Simulation summary

compound  symmetry  case  functional  remark  result
Zr₆PdBi₂  P31m, no. 157  neutral point defect Vac_Zr (14-fold site), 27-atom host supercell, chemical potentials taken from the elemental phases  optB88-vdW  doubtful: it includes the strain energy of another functional's geometry  E_f 2.0 eV
Ca4PdPt3In2  P1  -  DFT (r2SCAN)  -  V/N 23 Å³ per atom
Ca₃Ag₃As₂Sb  P31m, no. 157  neutral point defect Vac_Ca, 27-atom host supercell, chemical potentials taken from the elemental phases  DFT (r2SCAN)  -  E_f 3.5 eV
Ca₂Rh₃AgO₈  R3m, no. 160  neutral point defect Vac_Ca (6-fold site), supercell of 56 atoms  DFT-PBEsol  doubtful: the moment doesn't fit the electron count, so bands are partly filled on this k-mesh  total magnetization of the cell 1.071 Bohr magnetons; largest atomic spin magnetic moment 0.059 Bohr magnetons
Y2Ir6Al3B  P-6m2  -  DFT-PBEsol  -  computed bandgap 0.0 eV
BaPdIn  C2/m  (010) surface, 7.1 Å film  DFT-PBEsol  -  DOS within ~0.2 eV of E_F 0.601 states/eV per atom
Cu3Si  -  (0001) film, about 8 Å thick, with Au for the outermost Cu  DFT-PBEsol  -  mean distance to the closest neighbouring atom 2.550 Å; thickness excluding van der Waals radii 7.195 Å; nearest-neighbour distance from a substitution site to the rest of the slab 2.599 Å
Hf₂ZnC  P2₁/m, no. 11  neutral point defect Hfᵢ, supercell of 32 atoms  hybrid DFT (HSE06)  -  DOS within ~0.4 eV of E_F 0.287 states/eV per atom
Fe₂ZnAl  P4/mmm, no. 123  neutral point defect Vac_Zn, 32-atom host supercell, chemical potentials taken from the elemental phases  DFT-PBEsol  -  E_f 1.7 eV
NbW₂Mo₃  Cmmm, no. 65  neutral point defect Mo_W, supercell of 36 atoms  DFT (r2SCAN)  -  DOS within ~0.4 eV of E_F 0.453 states/eV per atom
SrLaGaO4  I4mm  (100) surface, 5.8 Å film  HSE12  doubtful: it includes the strain energy of another functional's geometry  specific surface energy 1.3 J m-2
TaSn3S6Se2  Pm  sheet, 2 layers  rVV10  -  computed bandgap 0.0 eV
TiCoSi  P6̄2m, no. 189  point defect Mg_Ti, dopant: Mg, 16.7%  DFT (LDA)  -  DOS within ~0.4 eV of E_F 0.694 states/eV per atom
ordered Sc₀.₄In₀.₄Ga₀.₂N (100) surface  C2/m, no. 12  18.4-Å-thick slab  BLYP  -  E_vac − E_F 4.6 eV
beta-HgS  F-43m  Pb substituting for Hg, 1 in 16  AM05  -  substitution energy -0.1 eV
HfTiWGe6  P2  neutral Ge vacancy (next to 5 Ge, 1 Hf, 1 Ti and 3 W), 36-atom cell, from the pure elements  DFT-PBEsol  -  E_f 1.7 eV
Rh₅Zn (101) surface  P4/mmm, no. 123  7.8-Å-thick slab  r²SCAN+D3(BJ)-ATM  -  DOS within ~0.2 eV of E_F 1.326 states/eV per atom
Pt5Al  P-62m  (10-10) surface, 12.4 Å film  DFT-PBEsol  -  E_vac − E_F 5.4 eV
PuRuB4  Cmmm  W substituting for Pu, 1 in 4  DFT (LDA)  not the ground state  DOS within ~0.4 eV of E_F 0.779 states/eV per atom; spin polarisation of the electronic states near the Fermi level 58.36 %; total magnetization of the cell 12.61 Bohr magnetons; largest atomic spin magnetic moment 3.973 Bohr magnetons
Ga3Al2As3Sb2  Imm2  neutral Al vacancy (next to 2 As and 2 Sb), 30-atom cell, from the pure elements  hybrid DFT (HSE06)  doubtful: it includes the strain energy of another functional's geometry  E_f 3.4 eV
chalcopyrite MgSiAs₂  -  point defect Mn_Mg, 1 out of 10  TM  -  total magnetization of the cell 5.001 Bohr magnetons; largest atomic spin magnetic moment 4.179 Bohr magnetons
Cd3SSeTe  P63mc  (10-10) surface, 3.8 Å film  hybrid DFT (HSE06)  -  mean distance to the closest neighbouring atom 2.554 Å; slab thickness d between the centres of the outermost atoms 2.789 Å; shortest interatomic distance d_min 2.460 Å
MgLaSn  P6̄2m, no. 189  point defect Zr_La, 1 out of 9  DFT-PBEsol  -  substitution energy 1.3 eV
MoNi₅  F4̄3m, no. 216  point defect Re_Mo, 1 out of 4  PBEsol+SOC  -  DOS within ~0.4 eV of E_F 1.074 states/eV per atom